Calculated properties

Crystal & Space group & Method & Remark & Enthalpy of mixing ΔH$_{mix}$ from the C2/m end members Mg$_{5}$ZnO$_{6}$ and Cd$_{5}$ZnO$_{6}$ [meV per atom] \\
\hline
MgCd$_{4}$ZnO$_{6}$ & Cm, No. 8 & revPBE & - & 24.05 \\
Mg$_{3}$Cd$_{2}$ZnO$_{6}$ & C2/m, No. 12 & r²SCAN+D3(BJ) & doubtful: it includes the strain energy of another functional's geometry & 57.87 \\